DFT results

hexagonal YZnGa (P63mc)
functional: LDA (VWN)+SOC
electronic DOS in a window of about ±0.2 eV centered on the Fermi energy: 0.174 states/eV per atom

LaSc2Ga3 (P4/mmm), +0.8% biaxial strain in the (001) plane
functional: rev-vdW-DF2
electronic DOS in a window of about ±0.2 eV centered on the Fermi energy: 0.520 states/eV per atom
total energy per atom referenced to zero strain: 0.731 meV per atom
mean biaxial stress (tension positive): 0.761 GPa

tetragonal RuCoNiAl3 (P4mm), +1% equibiaxial strain in (001)
functional: GGA-PBEsol
electronic DOS in a window of about ±0.2 eV centered on the Fermi energy: 0.407 states/eV per atom
orientationally averaged unscreened plasma frequency: 4.054 eV
intraband plasma frequency ωp (E ∥ ab): 4.336 eV
direction-averaged ρλ: 15.69 10⁻¹⁶ Ω m²
basal-plane ρλ: 13.08 10⁻¹⁶ Ω m²
ρλ along the c-axis: 26.05 10⁻¹⁶ Ω m²

HfMoC2 (R3m)
functional: r2SCAN+SOC
electronic DOS in a window of about ±0.2 eV centered on the Fermi energy: 0.066 states/eV per atom